DFT results

* tetragonal ordered Cs₀.₅Li₀.₅AuCl₃ (space group I4̄m2): DFT-r2SCAN electron band mass 0.17 m0
* rhombohedral Bi₂Te₂Se (space group R3m): PBE+D3(BJ) electron band mass 0.10 m0